Formula	Symmetry	System	Theory	Remark	Result
Sc2As	P4/nmm	-	GGA-PBEsol	-	ΔEf -1.0 eV per atom
wolframite-type indium niobate	-	-	r²SCAN	-	calculated Eg 3.8 eV
InSiTe3	C2/m	-	MVS	-	calculated Eg (direct) 1.440 eV
Mg6ZnAl	Amm2	-	LDA	-	atomic volume 20 A^3/atom
Ag2SiSe3	Cmc2_1	-	BLYP	-	electron effective mass m* 0.11 m_e
MgHgZn2Te4	R3m	-	r²SCAN0+SOC	-	calculated Eg 1.8 eV
CoRh3Si8	Pm-3m	-	MS-B86bl	-	ΔEf -0.5 eV per atom
TiAuZnSn	Pmmm	-	GGA-PBEsol	-	atomic volume 17 A^3/atom
TaWSe3S	Pm	-1.5% biaxial strain in the (001) plane	r²SCAN+D3(BJ)	-	density of states within about 0.2 eV of the Fermi energy 0.501 states/eV per atom; strain energy Es 7.237 meV per atom; direction-averaged in-plane stress σip (positive for tension) -3.704 GPa
MgPd2Ag	P4/mmm	-	GGA-PBEsol	without LO-TO splitting	highest optical phonon frequency at Γ 277 cm^-1
Mo2SSe2Te	R3m	+1.2% biaxial strain in the (0001) plane	MACE-MPA-0+D3(BJ) (machine-learned potential)	-	atomic volume 20 A^3/atom
Mg2AsP7	P1	-2% biaxial strain in the (001) plane	GGA-PBEsol	without LO-TO splitting	highest optical phonon frequency at Γ 477 cm^-1
SrMgS2O8	R-3	-1.5% biaxial strain in the (0001) plane	GGA-PBEsol	-	lowest Γ-point phonon frequency excluding acoustic modes (imaginary reported as negative) 93.02 cm^-1
Y6Ge3Se2S	C2/m	-	GGA-PBEsol	-	bulk elastic modulus 75 GPa
In4S3	R-3m	-	optB86b-vdW	doubtful	density of states within about 0.2 eV of the Fermi energy 0.395 states/eV per atom
InGa3As4	Pmm2	+1% biaxial strain in the (010) plane	GFN1-xTB (tight binding)	-	lowest Γ-point phonon frequency excluding acoustic modes (imaginary reported as negative) 39.57 cm^-1
Cu2CdSiSSe3	Cm	+1.6% uniaxial strain along [100], other dimensions held	TM	-	σ (uniaxial, tension positive) 1.748 GPa
Ca2Mg2AsS2Cl	Imm2	-	LDA	-	harmonic mean of the directional hole effective masses 0.538 m_e
MgCd3Se4	C2/m	-	r²SCAN	without LO-TO splitting	highest optical phonon frequency at Γ 220 cm^-1
CdMg4S4Se	I-4m2	-	r²SCAN	-	lowest Γ-point phonon frequency excluding acoustic modes (imaginary reported as negative) 53.50 cm^-1; mean high-frequency relative permittivity 4.154; directionally averaged long-wavelength refractive index 2.038; Δn (ne − no) -0.006
Sn2Bi2Te5	Cm	-	PET-OMat-S (machine-learned potential)	without LO-TO splitting	highest optical phonon frequency at Γ 129 cm^-1
YHfAl6	P-6m2	-	r²SCAN+SOC	-	density of states within about 0.2 eV of the Fermi energy 0.251 states/eV per atom
La2Co4Ge3As	Amm2	on the lattice of La2Co4Sb3As	GGA-PBEsol	-	lowest Γ-point phonon frequency excluding acoustic modes (imaginary reported as negative) 70.54 cm^-1
CuAsS	P-3m1	-2.4% biaxial strain in the (10-10) plane, other dimensions held	r²SCAN	without LO-TO splitting	highest optical phonon frequency at Γ 394 cm^-1
ZrGaAl2	I4/mmm	-	LDA	-	c13 45.90 GPa; c33 219.1 GPa; c44 90.27 GPa; νH 0.196; longitudinal sound velocity vl (polycrystalline) 6.582 km/s; transverse elastic wave velocity in the polycrystal 4.049 km/s
L12 TaIr3	Pm-3m	-	LDA	-	density of states within about 0.2 eV of the Fermi energy 0.356 states/eV per atom; average band velocity magnitude at EF 6.294 10⁵ m/s
Cu3GaS4	I-42m	-	HSE06	-	bulk elastic modulus 82 GPa
MgZnPb2As4	I-4	-	GGA-PBEsol	without LO-TO splitting	highest optical phonon frequency at Γ 298 cm^-1
SrSn2Bi	P4/mmm	-	r²SCAN	-	cell parameter a 4.839 Å; lattice constant c 5.110 Å; ρ 7.412 g/cm3; average nearest-neighbor distance ⟨dNN⟩ 3.422 Å
Rb2Pt3Se4	Fmmm	-	vdW-DF-cx	-	calculated Eg 0.9 eV
ditantalum silicide	I4/mcm	-	GGA-PBEsol	-	lowest Γ-point phonon frequency excluding acoustic modes (imaginary reported as negative) 110.0 cm^-1
CoAlSi	P21/m	at 6 GPa	MS-B86bl	-	density of states within about 0.2 eV of the Fermi energy 0.457 states/eV per atom